| crystal | space group | case | method | remark | result |
|---|---|---|---|---|---|
| indium aluminum arsenide In₃AlAs₄ | P-43m | Co-for-Al substitution (Co(Al)), ordered alloy | DD-RSH-CAM | a further charge may be stable; this method missed its lab check | highest stable charge 0.00 e; lowest stable charge -1 e |
| AlFI(ads) → AlI(ads) + F(ads) on Al-terminated Al₃Ti(110) | - | - | rev-vdW-DF2 | this method missed its lab check | activation barrier from the adsorbed reactant 0.57 eV |
| C11b-MoSi₂(110)/B1-TiN(111) (7 atomic planes, N-terminated)/C11b-MoSi₂(110) stack | - | lowest layer named first, shared in-plane supercell holding 3:7:3 surface cells, peak strain 0.8%, angle between close-packed rows across the lower interface 19°, across the upper 19° | RPBE | the same calculation in r2SCAN missed its lab check; an idealized interface | work of adhesion (between the TiN and the upper MoSi2) 1.82 J/m² |
| c-BAs | - | Zr-for-B substitution (Zr(B)), 1E20 defects/cm3 of charge +1, Zr relaxes away from the ideal site, phonon scattering by carriers not included | r²SCAN + T-matrix and Boltzmann transport | this method missed its lab check on dopants that give free carriers | mean phonon-defect scattering rate from the force-constant change alone (1.5 THz) 0.72 ns⁻¹; mean phonon-defect scattering rate from the force-constant change alone (2 THz) 2.5 ns⁻¹; mean phonon-defect scattering rate from the force-constant change alone (3 THz) 20 ns⁻¹; mean phonon-defect scattering rate from the force-constant change alone (4 THz) 150 ns⁻¹; mean phonon-defect scattering rate from the force-constant change alone (6 THz) 91 ns⁻¹; mean phonon-defect scattering rate from the force-constant change alone (8 THz) 89 ns⁻¹ |
| zinc-blende GaP | F-43m | Mg on Ga's site next to interstitial H, in its lowest form at each charge | DD-r²SCAN | the pair may not be bound; not checked against measurements | relaxation volume (charge -2, Fermi level at the valence band top) 9.8 Å³; relaxation volume (charge -2, Fermi level at the conduction band bottom) 15.6 Å³; slope of the formation energy with tensile biaxial strain in the (001) plane (charge -2, Fermi level at the valence band top, minimum over orientations) -69 meV/%; slope of the formation energy with tensile biaxial strain in the (001) plane (charge -2, Fermi level at the valence band top, maximum over orientations) -53 meV/%; slope of the formation energy with tensile strain under uniaxial stress along [110] (charge -2, Fermi level at the valence band top, minimum over orientations) -48 meV/%; slope of the formation energy with tensile strain under uniaxial stress along [110] (charge -2, Fermi level at the valence band top, maximum over orientations) -4 meV/% |
| carbon-depositing step CCHCH(C)O* → CCHCHO* + C* on the (0001) face of ruthenium | - | - | rev-vdW-DF2 | this method missed its lab check | activation barrier from the adsorbed reactant 0.70 eV |
| TiN(100) (clean surface) | - | bis(cyclopentadienyl)ruthenium adsorbed on a full inhibitor layer of bis(dimethylamino)dimethylsilane (bound by SiMe2(NMe2)2 → SiC4H12N* + C2H6N*; 1.1 per nm²), lateral cell area 1.78 nm², under 10 Pa of gas | transition-state theory on rev-vdW-DF2//r²SCAN+rVV10 | not checked against measurements; its electronic state is in doubt; with estimated vibrations | log10 of the equilibrium fractional coverage by the intact molecule, ignoring reactions (250 °C) -8.1 |
| surface-fluorinated α-Al₂O₃(0001), 15.3 F nm⁻² | - | reaction Al(C2H5)* + F* + C2H6(g) → Al(C2H5)2* + HF(g) at a top Al atom (originally bonded to 3 O and 3 F), 1.37 nm² supercell | RPBE//r²SCAN+rVV10 | not checked against measurements | reaction energy of the ligand's uptake 3.92 eV |
| amorphous-phase HfO₂ | - | one N2 molecule, site of lowest insertion energy in one supercell, nearest atom of the unperturbed glass 1.96 Å from its center, tightest contact N–O 2.23 Å, thermal motion neglected | r²SCAN+rVV10 | a learned potential made the glass; for the intact gas, which may also react with the glass | Bader charge of the molecule -0.16 e; bond length in the molecule 1.110 Å; largest displacement of an atom of the glass 0.41 Å; strain energy of the glass 0.69 eV |
| single Si adatom on the Ir/Si-terminated surface of the MnP-type IrSi(010) slab | - | bulk-terminated surface | PBEsol + transition-state theory with r²SCAN vibrations | the same calculation in r2SCAN missed its lab check on pure metals' adatoms; the perfect crystal would probably distort at 0 K; this ideal face wouldn't be stable in equilibrium; the crystal distorts easily, so it may depend on the cell; may not be converged with the cell's size | log10 of the surface mass-transport diffusivity δD in cm³/s at 100 °C (along [100], stoichiometric crystal) -31.3; log10 of the surface mass-transport diffusivity δD in cm³/s at 300 °C (along [100], stoichiometric crystal) -24.0; log10 of the surface mass-transport diffusivity δD in cm³/s at 400 °C (along [100], stoichiometric crystal) -22.0 |
| tricarbonyl(1,3-cyclohexadiene)ruthenium adsorbed on bare Cu2O(111) | - | molecular adsorption, coverage 0.81 nm⁻² | rev-vdW-DF2//r²SCAN+rVV10 | not checked against measurements; a bond of the surface opens | adsorption energy (negative if bound) -1.30 eV |
| CH₃C(CH₃)NH(ads) on Mo₃Si(110) with Si termination | - | - | rev-vdW-DF2 | this method missed its lab check | adsorption energy (negative if bound) -1.39 eV; formation energy (against CH4(g), NH3(g) and H2(g)) 1.73 eV |
| bare a-InGaZnO₄ | - | C atom (in CH3Zn; bonded to 3 H and Zn) of reacted ZnMe2 (split into CH3Zn (on O) and CH3 (on In)), adsorbed at an areal density of 0.86/nm² | HSE06 ΔSCF on r²SCAN+rVV10 geometries | not checked against measurements; one small patch, and a learned potential made the glass; other products may be lower | core-level C 1s binding-energy shift (relative to C bonded to 3 H and Zn in gaseous ZnMe2) -0.76 eV |
| In₂O₃ with an amorphous structure | - | O atom (bonded to 4 In at 2.12 to 2.30 Å), quenched structure 1, no defects | r2SCAN | such values missed their lab check; a learned potential made the glass | quadrupole coupling C_Q of ¹⁷O 2.09 MHz; field-gradient asymmetry η 0.41 |
| gas-phase dissociative electron attachment e⁻ + InMe(O2CH) → In(O2CH) + CH3⁻ | - | - | B2GP-PLYP-D3(BJ)//ωB97X-D3(BJ) | not checked against measurements | thermochemical threshold energy at 0 K 0.66 eV |
| amorphous In-Ga-Zn-O (In:Ga:Zn = 10:1:1) | - | O atom (bonded to 4 In at 2.14 to 2.28 Å), quenched structure 4, no defects | LAK on r²SCAN geometries | such values missed their lab check; a learned potential made the glass | quadrupole coupling C_Q of ¹⁷O -2.16 MHz |